Computed values

Calculations on Au2PbP2 (space group Cmcm, no. 63) (+1.5% equibiaxial strain in (001), other strain components zero) with PET-OMAD-S (machine-learned potential) yield an E_strain of 5.515 meV/atom and a mean in-plane normal stress in the tension-positive convention of 2.786 GPa.

With PBE+D3(BJ), we obtain for WMoS2Se2 (space group P3m1) a mh* (harmonic average over directions) of 0.808 m₀.

Calculations on ScH2F (space group P4/mmm, no. 123) with PW91 yield a mh* (harmonic average over directions) of 0.657 m₀, an isotropic shear modulus μ (Hill approximation) of 27.60 GPa, a Hill-averaged Young's modulus of 71.35 GPa, an elastic stiffness constant C11 of 121.7 GPa and an elastic stiffness constant C12 of 3.98 GPa.

Calculations on a sheet of TiGePTe2 with PBE yield a mean density of states in a window of roughly ±0.2 eV centred on EF of 0.446 states/eV per atom.